{"compound": "low quartz (O2Si)", "system": "(S_O + O_i) complex, charge +1, spin 1/2, about C1 symmetry, nucleus: Si with 3 O at 1.57 to 1.59 Å and 1 S at 2.17 Å, 2.17 Å from the atom with the most spin", "method": "HSE06 hybrid DFT", "remark": "the isotropic part lacks core polarization", "²⁹Si A-tensor principal component of least magnitude [MHz]": 17.0, "median-magnitude eigenvalue of A(²⁹Si) [MHz]": 17.4, "largest-magnitude principal value of the ²⁹Si hyperfine tensor [MHz]": 18.6}
{"compound": "4H-CSi", "space_group": "P6_3mc", "system": "(B_C + Mg_Si) complex, 4H polytype, charge 0, spin 1/2, on the hexagonal site of Si and the quasi-cubic site of C, about C1 symmetry, nucleus: Si with 4 C at 1.86 to 1.89 Å, 1.86 Å from the atom with the most spin, the lower in isotropic coupling's size of 2 such", "method": "HSE06 hybrid DFT", "remark": "this charge is never the stable one; the isotropic part lacks core polarization", "²⁹Si A-tensor principal component of least magnitude [MHz]": 25.4, "median-magnitude eigenvalue of A(²⁹Si) [MHz]": 25.5, "largest-magnitude principal value of the ²⁹Si hyperfine tensor [MHz]": 26.9}
{"compound": "Si-I", "system": "(In_Si + Se_Si) complex, charge 0, spin 1/2, about C3v symmetry, nucleus: Si with 4 Si at 2.35 to 2.36 Å, 5.82 Å from the atom with the most spin, mean of 3 alike", "method": "HSE06 hybrid DFT", "remark": "probably depends on the cell's size; the isotropic part lacks core polarization", "²⁹Si A-tensor principal component of least magnitude [MHz]": -16.4, "median-magnitude eigenvalue of A(²⁹Si) [MHz]": -16.5, "largest-magnitude principal value of the ²⁹Si hyperfine tensor [MHz]": -17.3}
{"compound": "beta-N4Si3", "system": "vanadium substitutional on silicon, charge -2, spin 3/2, about Cs symmetry, nucleus: Si with 4 N at 1.66 to 1.75 Å, 3.18 Å from the atom with the most spin, mean of 2 alike", "method": "HSE06 hybrid DFT", "remark": "the isotropic part lacks core polarization", "²⁹Si A-tensor principal component of least magnitude [MHz]": -14.1, "median-magnitude eigenvalue of A(²⁹Si) [MHz]": -14.2, "largest-magnitude principal value of the ²⁹Si hyperfine tensor [MHz]": -16.2}